Computed values

formula, space group, system, method, remark, result
bare r-TiO₂(110) (rutile phase), -, "C atom (in C2H3O2; bonded to 2 O and C) of reacted acetic acid (split into C2H3O2 (on Ti) and H (on O)), surface concentration Γ = 0.87 nm⁻²", r²SCAN on r²SCAN+rVV10 geometries, "other products may be lower; less sure, as electrons probably drifted into a level that the hole pulls down", "Bader charge of C (with the core hole, counting its charge) 0.47 e; adsorbate's gain of Bader electrons with the core hole (which overstates the charge transfer) 0.33"
clean monoclinic HfO₂(1̄11) surface, -, "C atom (in C2H5; bonded to 2 H and C, and to Hf of the surface) of the adsorbed product of the step GaEt3 → GaEt2* + Et*, surface concentration Γ = 0.76 nm⁻²", r²SCAN on r²SCAN+rVV10 geometries, the product may have lower forms, "Bader charge of C (ground state) -0.36 e; Bader charge of C (with the core hole, counting its charge) -1.15 e; adsorbate's gain of Bader electrons with the core hole (which overstates the charge transfer) 0.29"
"clean, distorted cubic TaN(100) surface", -, "C atom (bonded to 3 H and N; one of 6 alike) of intact adsorbed SiH(NMe2)3, surface concentration Γ = 0.65 nm⁻²", r²SCAN on r²SCAN+rVV10 geometries, "the thin slab distorts; the surface is metastable, as it has a lower form", Bader charge of C (ground state) 0.55 e; range of the initial-state C 1s shifts over the like atoms (highest less lowest) 0.24 eV
(0001)-oriented β-Si₃N₄ with surface concentrations of 6.0 × 10¹⁴ NH₂/cm² and 6.0 × 10¹⁴ NH/cm², -, "C atom (in a molecule with no bond to the surface; bonded to 3 H and C; one of 3 alike) of intact adsorbed (3-aminopropyl)triethoxysilane, surface concentration Γ = 0.67 nm⁻²", r²SCAN on r²SCAN+rVV10 geometries, -, "Bader charge of C (ground state) 0.01 e; Bader charge of C (with the core hole, counting its charge) -1.12 e; adsorbate's gain of Bader electrons with the core hole (which overstates the charge transfer) 0.05; range of the initial-state C 1s shifts over the like atoms (highest less lowest) 0.38 eV"
α-cristobalite SiO2(101) with 2.4 OSiMe3 and 2.4 OH per nm², -, "C atom (in C10H10Ni; bonded to H, 2 C and Ni; one of 8 alike) of reacted NiCp2 (turned into C11H13Ni (with CH3 from the slab, on Si)), coverage 0.61 per nm²", r²SCAN on r²SCAN+rVV10 geometries, one of several forms of this termination; other products may be lower, "Bader charge of C (ground state) -0.17 e; Bader charge of C (with the core hole, counting its charge) -1.25 e; adsorbate's gain of Bader electrons with the core hole (which overstates the charge transfer) 0.15; range of the initial-state C 1s shifts over the like atoms (highest less lowest) 0.33 eV"
pristine Al(111), -, "C atom (bonded to F and 2 C; one of 2 alike) of intact adsorbed hexafluorobutadiene, surface concentration Γ = 0.91 nm⁻²", r²SCAN on r²SCAN+rVV10 geometries, "at best metastable, as a reacted form is lower", "Bader charge of C (ground state) 0.56 e; Bader charge of C (with the core hole, counting its charge) -0.52 e; adsorbate's gain of Bader electrons with the core hole (which overstates the charge transfer) 0.63"
NH-terminated TiN(111) (1 ML of NH on the sites of the next N layer), -, "C atom (in C4H12NSi; bonded to 3 H and C; one of 2 alike) of the adsorbed product of the step N-H* + SiH2(NEt2)2 → N-SiH2(NEt2)* + HNEt2, surface concentration Γ = 1.08 nm⁻²", r²SCAN on r²SCAN+rVV10 geometries, an idealized termination; the product may have lower forms, Bader charge of C (ground state) 0.04 e; range of the initial-state C 1s shifts over the like atoms (highest less lowest) 0.10 eV
4H-SiC, "P6₃mc, no. 186", "Rh_{Si}, 4H polytype, charge +1, on the Si site with 4 C at 1.89 to 1.90 Å, atom: C with 3 Si at 1.90 Å and 1 Rh at 1.97 Å, 2.0 Å from the defect", r²SCAN, -, Bader charge of C (ground state) -2.07 e; change in the Bader charge of C (from the perfect crystal) 0.66 e
hydroxylated α-Al₂O₃(0001) termination with 15.3 μ-OH/nm², -, "C atom (in a molecule with no bond to the surface; bonded to 3 H and N; one of 4 alike) of intact adsorbed W(NtBu)2(NMe2)2, surface concentration Γ = 0.73 nm⁻²", r²SCAN on r²SCAN+rVV10 geometries, -, "Bader charge of C (ground state) 0.32 e; Bader charge of C (with the core hole, counting its charge) -0.75 e; adsorbate's gain of Bader electrons with the core hole (which overstates the charge transfer) 0.06; range of the initial-state C 1s shifts over the like atoms (highest less lowest) 0.22 eV"
bare Co(0001), -, "C atom (bonded to 4 C) of intact adsorbed tBuCOOH, coverage 1.19 per nm²", r²SCAN on r²SCAN+rVV10 geometries, -, Bader charge of C (ground state) 0.11 e
clean (100) surface of MgO, -, "C atom (in a molecule with no bond to the surface; bonded to H, 2 C and Ru; one of 8 alike) of intact adsorbed Ru(EtCp)2, surface concentration Γ = 0.71 nm⁻²", r²SCAN on r²SCAN+rVV10 geometries, -, "Bader charge of C (ground state) -0.14 e; Bader charge of C (with the core hole, counting its charge) -1.23 e; adsorbate's gain of Bader electrons with the core hole (which overstates the charge transfer) 0.07; range of the initial-state C 1s shifts over the like atoms (highest less lowest) 0.22 eV"
bare Ir(111), -, "C atom (bonded to 3 H and N; one of 4 alike) of intact adsorbed W(NtBu)2(NMe2)2, coverage 0.63 per nm²", r²SCAN on r²SCAN+rVV10 geometries, -, "Bader charge of C (ground state) 0.33 e; Bader charge of C (with the core hole, counting its charge) -0.80 e; adsorbate's gain of Bader electrons with the core hole (which overstates the charge transfer) 0.55; range of the initial-state C 1s shifts over the like atoms (highest less lowest) 0.24 eV"